[r²SCAN] S1 Te1 V1 [P2/m], ferromagnetic: average DOS within approximately ±0.4 eV of the Fermi level = 0.522 states/eV per atom, electron spin polarization in an energy window around EF = 67.34 %, largest single-site spin moment (m_max) = 1.427 Bohr magnetons
[WC] Co6 Fe5 Ga1 [Cmmm], shear strain of +1.5% between the [001] and [010] directions: average DOS within approximately ±0.4 eV of the Fermi level = 0.778 states/eV per atom, electron spin polarization in an energy window around EF = -57.37 %, largest single-site spin moment (m_max) = 2.740 Bohr magnetons
[BEEF-vdW] Al6 Co5 Pt1 [Cmmm]: average DOS within approximately ±0.4 eV of the Fermi level = 0.466 states/eV per atom, electron spin polarization in an energy window around EF = 31.88 %, largest single-site spin moment (m_max) = 0.466 Bohr magnetons
[r²SCAN] ordered BaCoSi0.25Ge0.75 [I4mm], ε_biax = -0.5% in the (001) plane: average DOS within approximately ±0.4 eV of the Fermi level = 0.677 states/eV per atom, strain energy Es = 0.396 meV/atom, half-trace of the in-plane stress tensor (compression negative) = -0.485 GPa
[HSE06] Mo6 Ru7 [R-3m]: average DOS within approximately ±0.4 eV of the Fermi level = 0.775 states/eV per atom
[r²SCAN] Ba3LaTa4Ir4 [I4mm]: average DOS within approximately ±0.4 eV of the Fermi level = 0.884 states/eV per atom
[BEEF-vdW] Au2SnBi [P-6m2], P-6m2 order with 100% unlike pairs: average DOS within approximately ±0.4 eV of the Fermi level = 0.437 states/eV per atom, energy relative to the P3m1 ordering = -0.246 meV/atom
[MS0] C2 Fe1 Mn5 [Pmn21], at 6 gigapascals: average DOS within approximately ±0.4 eV of the Fermi level = 1.031 states/eV per atom
[PBEsol] Au3 Ge1 [Pmmn]: average DOS within approximately ±0.4 eV of the Fermi level = 0.274 states/eV per atom
[SCAN+rVV10] Co1 Cu1 O4 [I41md]: average DOS within approximately ±0.4 eV of the Fermi level = 0.533 states/eV per atom, electron spin polarization in an energy window around EF = -46.78 %, largest single-site spin moment (m_max) = 0.634 Bohr magnetons
[PBEsol] Co3 Ni2 Ru1 Si4 [Fmm2]: average DOS within approximately ±0.4 eV of the Fermi level = 0.681 states/eV per atom, energy relative to the P2/m ordering = 4.073 meV/atom
[PBEsol] Cr1 Mn1 Re1 Ta4 W1 [Pmm2]: average DOS within approximately ±0.4 eV of the Fermi level = 0.589 states/eV per atom
[r2SCAN-L] Mo2 Se8 Ta1 V1 [P3m1], lattice fixed to that of VMo2TaS8: average DOS within approximately ±0.4 eV of the Fermi level = 0.284 states/eV per atom, electron spin polarization in an energy window around EF = -11.57 %, largest single-site spin moment (m_max) = 0.908 Bohr magnetons
[PBEsol] As1 B4 Ga3 N6 [R3m], lattice fixed to that of Al3B4N6As: average DOS within approximately ±0.4 eV of the Fermi level = 0.048 states/eV per atom
[HSE06] Au5 Fe3 [P2/m] (remark: not the ground state): average DOS within approximately ±0.4 eV of the Fermi level = 0.341 states/eV per atom, largest single-site spin moment (m_max) = 3.546 Bohr magnetons
[GAM] Al1 Fe1 Rh2 [P4/mmm], uud spin arrangement: average DOS within approximately ±0.4 eV of the Fermi level = 0.826 states/eV per atom, electron spin polarization in an energy window around EF = -25.63 %, largest single-site spin moment (m_max) = 3.415 Bohr magnetons, total energy with respect to the ferromagnetically initialised state = 125.5 meV per Fe atom
[r²SCAN] Li3 Na1 O4 Pt1 [Cm], Cm-ordered, unlike-pair fraction 58%: average DOS within approximately ±0.4 eV of the Fermi level = 0.686 states/eV per atom
[PBEsol] Ba2CoAuN2 [Pmmm]: average DOS within approximately ±0.4 eV of the Fermi level = 0.458 states/eV per atom, largest single-site spin moment (m_max) = 0.822 Bohr magnetons
[PBEsol] La2 Ni1 S4 [Fmmm]: average DOS within approximately ±0.4 eV of the Fermi level = 0.267 states/eV per atom, G_VRH = 40.76 GPa, E_VRH = 106.5 GPa, frequency of the highest optical mode at Γ in the computed cell = 428.7 1/cm, largest single-site spin moment (m_max) = 0.347 Bohr magnetons, Poisson's ratio νH in the Hill approximation = 0.307
[vdW-DF2] Al2 As1 In1 N2 [P3m1]: average DOS within approximately ±0.4 eV of the Fermi level = 0.249 states/eV per atom
[PBEsol] Fe2 Hf3 Ni1 [P4/mmm]: average DOS within approximately ±0.4 eV of the Fermi level = 0.786 states/eV per atom
[PBEsol] Mg2 Ni1 Pt9 [P4/mmm]: average DOS within approximately ±0.4 eV of the Fermi level = 0.965 states/eV per atom, G_VRH = 93.39 GPa, E_VRH = 247.0 GPa, stiffness matrix element C11 = 313.9 GPa, stiffness matrix element C12 = 191.8 GPa, stiffness matrix element C13 = 188.3 GPa
[SOGGA] Ba4ZrAgO8 [Cmmm]: average DOS within approximately ±0.4 eV of the Fermi level = 0.193 states/eV per atom
[r2SCAN+D3(BJ)] TiMo3S6Te2 [P3m1], +1.6% biaxial strain in the (0001) plane, other dimensions held: average DOS within approximately ±0.4 eV of the Fermi level = 0.229 states/eV per atom, strain energy Es = 6.710 meV/atom, half-trace of the in-plane stress tensor (compression negative) = 3.482 GPa